First-principles data

## monoclinic AlGaIn2Se6 (Cm)
PBEsol results
V/N: 28 A^3/atom

## monoclinic Al3AgLi2O6 (C2/m)
PBE results
electron effective mass m*: 0.45 m_e